Simulation summary

Within r2SCAN+rVV10, the reaction Si-CH3 + HF → Si-F + CH4 of one molecule with one Si-CH3 bond in methylated silica glass (SiCOH) with equal numbers of methyl groups and Si atoms (simulation cell Si₂₂C₂₂O₃₃H₆₆) (one representative site, d(Si–C) = 1.84 Å, attacked Si bound to 3 O + 1 C, leaving C to 3 H + 1 Si, ∠Si–C–X = 109°, 111°, 113°) (remark: the glass is a bond-switching model) is found to have a calculated Eg(Γ) before the molecule arrives of 5.89 eV, a calculated HOMO–LUMO gap of the reactant-complex cell at Γ of 5.85 eV, a calculated transition-state band gap at Γ of 5.90 eV and a calculated band gap Eg of the simulation cell (Γ point, product) of 5.92 eV.